Simulation summary

Q: What does LDA give for the V_Zn^0 defect (site 2 of 2) in GaZn2CuSe4 [R3m] (pure-element reservoirs, 32-atom supercell) (remark: doubtful: it includes the strain energy of another functional's geometry)?
A: The defect formation energy is 0.72 eV.

Q: What does HSE06 give for Ba3Si2As4 (001) [C2/c] (9.7 Å thick)?
A: The surface energy is 0.36 J/m².

Q: What does r2SCAN give for ordered LaP0.2Sb0.8 (001) [I4/mmm] (15.9 Å thick)?
A: The mean distance to the nearest neighbour is 3.149 Å, the distance between the film's outermost nuclei is 12.85 Å and the shortest distance between two atoms is 3.047 Å.

Task: estimate the r2SCAN result for Co2Sc5Te [Fmmm].
Answer: density of states within about 0.4 eV of the Fermi level 0.875 states/eV per atom

Q: What does HSE06 give for the (11-20) surface of CaPtGa [P-6m2] (10.7 Å film)?
A: The calculated band gap is 0.00 eV.

Q: What does HSE06 give for copper(III) oxide (010) [Fdd2] (5.9 Å thick)?
A: The electron affinity is 6.40 eV.

Q: What does HSE06 give for Bi2AuCd7Pd8 [C2]?
A: The density of states within about 0.4 eV of the Fermi level is 0.297 states/eV per atom.

Q: What does r2SCAN+D3(BJ)-ATM give for the Al_Ge defect in ordered WGe0.5Si1.5 [P2_1/m] (1 of 4 replaced)?
A: The density of states within about 0.4 eV of the Fermi level is 0.199 states/eV per atom.

Q: What does WC give for PdRbCsH4 [P-4n2] (remark: doubtful: it includes the strain energy of another functional's geometry)?
A: The energy of mixing from Cs2PdH4 and Rb2PdH4 in the P42/mnm structure is 5.019 meV/atom.

Q: What does r2SCAN give for SnV8 (101) [I4/mmm] (8.6 Å thick)?
A: The mean distance to the nearest neighbour is 2.427 Å, the distance between the film's outermost nuclei is 7.139 Å and the shortest distance between two atoms is 2.250 Å.

Q: What does PBEsol give for lead telluride (11-20) [P6_3/mmc] (13.5 Å thick)?
A: The ionization potential is 4.35 eV.
When PbTe (Fm-3m) is measured, the ionisation energy is 5 eV (photoemission threshold).

Q: What does PBEsol give for Fr4NaLi3Te4 [I-42m]?
A: The calculated band gap is 1.81 eV.